First-principles data

At the r2SCAN+rVV10 shifted to the HSE06 gap level, Rb₄PbBr₆ (rubidium lead bromide) in R3̄c shows a RI at 589 nm (polarization ⊥ c) of 1.84 and a RI at 589 nm (along c) of 1.85. According to r2SCAN+U shifted to the HSE06 gap, Bi₂MnTiO₆ (bismuth manganese titanium oxide) in R3 has a RI at 589 nm (polarization ⊥ c) of 2.56 and a RI at 589 nm (along c) of 2.43. According to r2SCAN+rVV10 shifted to the HSE06 gap, C₁₂H₆Cl₄ in C2/c has a b-axis refractive index at 589 nm of 1.68, a principal refractive index at 589 nm (35° from a) of 1.93 and a n(589 nm) at 29° from c of 2.10. According to r2SCAN shifted to the HSE06 gap, La2MgTiO6 in P21/c has a principal refractive index at 589 nm (axis nearly normal to the ab plane) of 2.15, a b-axis refractive index at 589 nm of 2.15 and a principal refractive index at 589 nm (9° from a) of 2.17. According to r2SCAN+rVV10 shifted to the HSE06 gap, LiTlSrCl₄ (lithium thallium strontium chloride) in P2₁/m has a b-axis refractive index at 589 nm of 1.82, a refractive index (589 nm, nearly ⊥ bc plane) of 1.82 and a n(589 nm) at 6° from c of 1.87. According to r2SCAN+rVV10 shifted to the HSE06 gap, C14H15NO3S in P21 has a b-axis refractive index at 589 nm of 1.75, a principal refractive index at 589 nm (31° from a) of 1.78 and a n(589 nm) at 21° from c of 1.83. At the r2SCAN+rVV10 shifted to the HSE06 gap level, TlHgBr₃ (thallium mercury bromide) in P2₁/m shows a RI at 589 nm (along c) of 2.16, a b-axis refractive index at 589 nm of 2.27 and a refractive index at 589 nm normal to the bc plane of 2.39. At the r2SCAN+rVV10 shifted to the HSE06 gap level, GaAgI₃Br in P1 shows a n(589 nm) at 15° from c of 2.11, a refractive index for 589 nm light polarised at an angle of 46° to the b-axis of 2.16 and a principal refractive index at 589 nm (53° from a) of 2.17. At the r2SCAN+U shifted to the HSE06 gap level, CoK₂Si₃O₈ in P1 shows a principal refractive index at 589 nm (59° from a) of 1.59, a principal refractive index at 589 nm (34° from a) of 1.59 and a n(589 nm) at 46° from c of 1.60. According to r2SCAN shifted to the HSE06 gap, K₂CuPt₂O₆ (potassium copper platinum oxide) in C2/m has a refractive index n for 589 nm light polarised normal to (001) of 1.91, an index of refraction along a at a wavelength of 589 nm of 2.22 and a b-axis refractive index at 589 nm of 2.24. At the r2SCAN+U+rVV10 shifted to the HSE06 gap level, Cd₃MnCl₈ (cadmium manganese chloride) in R3̄m shows a RI at 589 nm (polarization ⊥ c) of 1.89 and a RI at 589 nm (along c) of 1.84. At the r2SCAN+rVV10 shifted to the HSE06 gap level, Ba₅Sb₂O₂ in C2/m shows a b-axis refractive index at 589 nm of 3.33, a n(589 nm) at 47° from c of 3.70 and a principal refractive index at 589 nm (31° from a) of 3.90. At the r2SCAN+rVV10 shifted to the HSE06 gap level, RbPbYCl₆ (rubidium lead yttrium chloride) in P3̄1c shows a RI at 589 nm (polarization ⊥ c) of 1.79 and a RI at 589 nm (along c) of 1.74. At the r2SCAN+rVV10 shifted to the HSE06 gap level, C₁₂H₂₀N₁₄Ni in P1̄ shows a principal refractive index at 589 nm (47° from a) of 1.66, a refractive index for 589 nm light polarised at an angle of 44° to the b-axis of 1.75 and a refractive index at 589 nm in another direction 47° from the a axis of 2.13. According to r2SCAN+rVV10 shifted to the HSE06 gap, BrF5 in Cmc21 has an index of refraction along a at a wavelength of 589 nm of 1.72, a b-axis refractive index at 589 nm of 1.59 and a RI at 589 nm (along c) of 1.67. According to r2SCAN+rVV10 shifted to the HSE06 gap, C₁₃H₁₂BrF₃O₂ in P2₁ has a b-axis refractive index at 589 nm of 1.59, a refractive index (589 nm, nearly ⊥ bc plane) of 1.71 and a n(589 nm) at 9° from c of 1.99.